HfTaSi₂O₈ [C2/m] by PBE+D3(BJ) (remark: doubtful) => density of states within about 0.4 eV of the Fermi level 0.088 states/eV per atom
SnBi₂Se₄, freestanding sheet by r2SCAN+rVV10 (remark: doubtful) => electron affinity 4.91 eV
L10 NiFe [P4/mmm], (001) plane strained biaxially by +2% by GGA-PBEsol (remark: without LO-TO splitting) => top optical phonon 298 cm⁻¹
AlB2-type NbB₂ [P6/mmm], (0001) plane strained biaxially by +2.4% by GGA-PBEsol (remark: without LO-TO splitting) => top optical phonon 719 cm⁻¹
AlHf2NbO8 [Cmm2], on the lattice of VHf2NbO8 by GGA-PBEsol => calculated band gap 2.47 eV
InAlGa₂As₂Sb₂ [Pm] by PBE+D3(BJ)+SOC (remark: doubtful: it includes the strain energy of another functional's geometry) => energy of formation -0.15 eV per atom
HfTaC2 [P4/mmm] by optB88-vdW => volume 11.8 Å³ per atom
Hf3ZrO8 [I-42m] by GGA-PBE => energy of formation -3.42 eV per atom
MoCrNi₂ [P4/mmm] by SevenNet-0 (machine-learned potential) (remark: without LO-TO splitting) => top optical phonon 288 cm⁻¹
GaAl₄As₅ [Imm2], [001] axis strained uniaxially by +0.5% by PET-MAD-S 1.6+D3(BJ) (machine-learned potential) => volume 22.6 Å³ per atom
ZnO [F-43m], +3.6% shear strain between [001] and [110] by GGA-PBEsol => mean electron mass 0.11 electron masses [lab value: unstrained ZnO (P63mc): electron mass = 0.28 m_e (density-of-states)]
Pt3NiGe2Si2 [Pm] by r²SCAN (remark: doubtful: it includes the strain energy of another functional's geometry) => energy of formation -0.52 eV per atom
CrTaO2S2 [Cmmm], on the lattice of CrVO2S2 by GGA-PBE => density of states within about 0.2 eV of the Fermi level 0.369 states/eV per atom, spin polarisation near the Fermi level 39.61 %, largest spin moment on one atom 2.552 μB
CdZnSSe [Pmm2], at 0.5 GPa by PBE+D3(BJ) => hole mass (harmonic mean over directions) 0.252 m_e
Ba₂FeTaO₆ [Fm3̄m] by HSE06 => largest spin moment on one atom 4.230 μB
InGaSe₂ [R3m] by rVV10 => bulk modulus 29 GPa